First-principles data

Experiment gives unstrained TlNiF3 (6H, P63/mmc) a saturation moment per atom of 0.084 μB (77 K).
Q: What does Hartree-Fock give for cubic perovskite TlNiF3 (biaxially strained by +2% in the (110) plane)?
A: The net moment is 0.00 μB/atom.

Q: What does DFT-r2SCAN give for Nb3VO6 (P6322, hexagonal)?
A: The net moment is 0.20 μB/atom.

Task: estimate the DFT-PBEsol result for Mn4CoAl5 (P4/mmm, tetragonal).
Answer: net moment 0.89 μB/atom

Q: What does DFT-r2SCAN give for Yb2Eu2Bi2O (I4/mmm, tetragonal) (remark: 4f moments left out)?
A: The net moment is 2.00 μB/atom.

Q: What does TM give for Ba2FePbO6 (Fm-3m, cubic) (pressure: 6 GPa) (remark: not the ground state)?
A: The net moment is 0.35 μB/atom.

Q: What does HSE12 give for Ni2MnFe (Pmmm)?
A: The net moment is 2.11 μB/atom.

Q: What does WC give for EuCu2Al (R-3m, rhombohedral)?
A: The net moment is 1.76 μB/atom.

Q: What does PBEsol+SOC give for NpGa2 (Fd-3m, cubic)?
A: The net moment is 1.23 μB/atom.

Task: estimate the DFT-r2SCAN result for La2FeIr4Sn3 (P-4m2, tetragonal).
Answer: net moment 0.30 μB/atom

Q: What does DFT (LDA) give for Mo2IrO6 (P-3m1, trigonal) (pressure: 10 GPa) (remark: not the ground state)?
A: The net moment is 0.39 μB/atom.

Task: estimate the DFT-r2SCAN result for Ti2MoCo6Al3 (P4/mmm, tetragonal) (remark: doubtful).
Answer: net moment 0.38 μB/atom

Task: estimate the DFT-r2SCAN result for BaNiO2 (P3121, trigonal) (at the lattice parameters of BaZnO2).
Answer: net moment 0.50 μB/atom

Q: What does DFT-r2SCAN give for CsRbMgCrH6 (P3m1, trigonal) (magnetic moments reversed on every other (0001) plane)?
A: The net moment is 0.00 μB/atom.

Task: estimate the DFT-PBEsol result for V6GeGa (Pm-3, cubic) (pressure: 6 GPa).
Answer: net moment 0.15 μB/atom

Task: estimate the rVV10 result for Ni7Ge (P-6m2, hexagonal) (biaxially strained by +3.6% in the (0001) plane).
Answer: net moment 0.35 μB/atom

In experiments on unstrained Fe3Al (Fm-3m), the saturation moment per atom is 1.3 μB.
Q: What does OFR2 give for Fe3Al (I4/mmm, tetragonal) ((001) biaxial strain, ε_∥ = -3%, ε_⊥ = 0)?
A: The net moment is 1.44 μB/atom.